| Compound | System | Functional | Remark | d_min(N–H) [Å] | Length of the longest nitrogen–hydrogen bond [Å] | d_min(N–Si) [Å] | Length of the longest nitrogen–silicon bond [Å] | min. donated HB length (H···O) [Å] | Length of the hydrogen bond donated to chlorine, measured between H and the acceptor [Å] |
|---|---|---|---|---|---|---|---|---|---|
| β-Si3N4 (0001) with surface densities of 6.0 nm⁻² for OH and 6.0 nm⁻² for NH | surface N atom (bonded to 2 H and 2 Si; donating an H bond to Cl, donating 2 H bonds to O; 1.3 Å below the adsorbate-free surface's top heavy atom) beside intact adsorbed TaCl5, 0.67 nm⁻² coverage | r2SCAN+rVV10 | the surface is metastable, as it has a lower form; a bond of the surface opens | 1.03 | 1.04 | 1.82 | 1.84 | 1.79 | 2.56 |